DFT results

1. (110) CrS$_2$ surface in I$\bar{4}$2d, 5.4 Å thick: PBE surface energy σ 0.14 J m-2
2. (10$\bar{1}$0) NiPd surface in P$\bar{3}$m1, 4.6 Å thick: PBEsol surface energy σ 1.77 J m-2
3. (10$\bar{1}$0) WZ AlAs surface, 10.5 Å thick: SevenNet-l3i5 (machine-learned potential) surface energy σ 0.60 J m-2
4. (100) MoTaW surface in Fmm2, 7.9 Å thick: PET-MAD-S 1.6 (machine-learned potential) surface energy σ 3.58 J m-2
5. CoNi2Si6 in Immm, (100) surface, 5.7 Å film: r2SCAN+rVV10 surface energy σ 1.94 J m-2
6. (11$\bar{2}$0) CdHgS$_3$Zn surface in P3m1, 6.0 Å thick: MACE-MPA-0 (machine-learned potential) surface energy σ 0.28 J m-2
7. (110) Fe$_4$Ni$_3$ surface in C2/m, 3.9 Å thick: RPBE (remark: doubtful: it includes the strain energy of another functional's geometry) surface energy σ 2.28 J m-2
8. (110) NNb surface in I4$_1$md, 5.1 Å thick: r²SCAN surface energy σ 2.95 J m-2
9. Ag2In in R3m, (11-20) surface, 4.5 Å film: PBE surface energy σ 0.63 J m-2
10. Ir2Pd2GeSi in P3m1, (11-20) surface, 6.2 Å film: PET-OMAD-S (machine-learned potential) surface energy σ 1.74 J m-2
11. KLiZnS2 in I-4m2, (100) surface, 5.9 Å film: MS2 (remark: doubtful: it includes the strain energy of another functional's geometry) surface energy σ 0.73 J m-2
12. (10$\bar{1}$0) MoN surface in P6$_3$/mmc, 9.9 Å thick: r2SCAN+rVV10 (remark: doubtful: it includes the strain energy of another functional's geometry) surface energy σ 2.49 J m-2
13. (100) GaLiS$_2$ surface in Pna2$_1$, 9.8 Å thick: MACE-MPA-0 (machine-learned potential) surface energy σ 0.48 J m-2
14. orthorhombic tridymite (O$_2$Si) in C222$_1$, (110) surface, 4.4 Å thick: PBE surface energy σ 0.54 J m-2 [observed: O2Si (amorphous): mean surface energy = 0.259 J/m² (296 K, surface in air, HF solution calorimetry)]
15. (010) ferroelectric NNaO$_2$ surface, 8.1 Å thick: MS2 (remark: doubtful: it includes the strain energy of another functional's geometry) surface energy σ 0.41 J m-2
16. (110) ordered Hf$_{0.5}$Ti$_{0.5}$N surface in P4/mmm, 8.7 Å thick: PBE (remark: doubtful: it includes the strain energy of another functional's geometry) surface energy σ 1.27 J m-2
17. (110) ordered Ge$_{0.5}$Si$_{0.5}$O$_2$ surface in C222$_1$, 5.1 Å thick: PBE surface energy σ 0.54 J m-2
18. (110) Se$_2$Si surface in I$\bar{4}$2d, 8.5 Å thick: PET-MAD-S 1.6 (machine-learned potential) surface energy σ 0.55 J m-2
19. (010) SiTi surface in Cmmm, 8.2 Å thick: PBEsol surface energy σ 1.41 J m-2
20. (100) AuCu$_2$Sn surface in Ama2, 4.4 Å thick: PW91 (remark: doubtful: it includes the strain energy of another functional's geometry) surface energy σ 0.96 J m-2
21. (110) beta-Mn$_2$O$_7$V$_2$ surface in C2/m, 15.3 Å thick: r²SCAN (remark: doubtful: it includes the strain energy of another functional's geometry) surface energy σ 0.66 J m-2
22. (100) CSi surface in Pmma, 7.5 Å thick: non-SCC DFTB (tight binding) surface energy σ 1.10 J m-2 [observed: CSi (phase not stated): mean surface energy = 2.8 J/m² (ceramic)]
23. TiW7 in Cmmm, (010) surface, 6.7 Å film: PET-OMAD-S (machine-learned potential) surface energy σ 3.31 J m-2
24. (110) CTa surface in F$\bar{4}$3m, 17.0 Å thick: PET-OMAD-S (machine-learned potential) surface energy σ 2.50 J m-2 [observed: CTa (phase not stated): mean surface energy = 1.29 J/m² (1373 K)]
25. (110) ordered Cd$_{0.5}$Zn$_{0.5}$O surface in P4/mmm, 4.5 Å thick: PBEsol surface energy σ 0.57 J m-2
26. (110) CoCuRu$_2$ surface in Pmmm, 8.4 Å thick: SevenNet-l3i5 (machine-learned potential) surface energy σ 1.95 J m-2
27. (010) CdMgO$_4$Zn$_2$ surface in Cm, 8.3 Å thick: MACE-MPA-0 (machine-learned potential) surface energy σ 0.85 J m-2
28. (100) Ruddlesden–Popper KLaO$_4$Ti surface, 5.7 Å thick: PET-MAD-S 1.6 (machine-learned potential) surface energy σ 1.01 J m-2
29. MnCoPdNi in Pmm2, (110) surface, 4.2 Å film: PBE (remark: doubtful: it includes the strain energy of another functional's geometry) surface energy σ 1.89 J m-2
30. (11$\bar{2}$0) AlBN$_2$ surface in P3m1, 5.7 Å thick: vdW-DF (remark: doubtful: it includes the strain energy of another functional's geometry) surface energy σ 0.88 J m-2
31. (10$\bar{1}$0) C$_8$Rb surface in P6/mmm, 4.3 Å thick: PBE (remark: doubtful: it includes the strain energy of another functional's geometry) surface energy σ 2.80 J m-2
32. rock-salt TiN in Fm-3m, (110) surface, 7.5 Å film: PBEsol (remark: doubtful: it includes the strain energy of another functional's geometry) surface energy σ 3.00 J m-2